Simulation summary

TiNb2N3 (space group P63mc)
functional: PET-OMAD-S (machine-learned potential)
Voigt–Reuss–Hill shear modulus: 44.10 GPa
Hill-averaged Young's modulus: 124.0 GPa
single-crystal elastic constant C11: 250.2 GPa
single-crystal elastic constant C12: 185.8 GPa
single-crystal elastic constant C13: 196.4 GPa
single-crystal elastic constant C33: 370.0 GPa

HfScIn (space group P4/nmm, tetragonal)
functional: PET-OMat-S (machine-learned potential)
Voigt–Reuss–Hill shear modulus: 22.82 GPa
Hill-averaged Young's modulus: 62.10 GPa
single-crystal elastic constant C11: 97.42 GPa
single-crystal elastic constant C12: 70.98 GPa
single-crystal elastic constant C13: 49.05 GPa
single-crystal elastic constant C33: 136.1 GPa

K<sub>3</sub>H<sub>2</sub>F (space group P-3m1, trigonal)
functional: PET-MAD-S 1.6 (machine-learned potential)
Voigt–Reuss–Hill shear modulus: 14.49 GPa
Hill-averaged Young's modulus: 34.76 GPa
single-crystal elastic constant C11: 37.94 GPa
single-crystal elastic constant C12: 8.48 GPa
single-crystal elastic constant C13: 11.70 GPa
single-crystal elastic constant C33: 34.08 GPa

Zr3Pt4As4 (space group I-42m)
functional: PET-OMAD-S (machine-learned potential)
Voigt–Reuss–Hill shear modulus: 34.13 GPa
Hill-averaged Young's modulus: 92.95 GPa
single-crystal elastic constant C11: 138.0 GPa
single-crystal elastic constant C12: 95.38 GPa
single-crystal elastic constant C13: 99.63 GPa
single-crystal elastic constant C33: 143.8 GPa